Computed values

According to LDA, a neutral H interstitial (H_i) in frankdicksonite (barium fluoride) (24-atom cell) has a net spin magnetisation per cell of 1 μ_B and a highest spin magnetic moment among all atomic sites of 0.608 μ_B.
According to r2SCAN+SOC, Hf4GaC2Se (P-6m2) has an average DOS within approximately ±0.4 eV of the Fermi level of 0.234 states/eV per atom.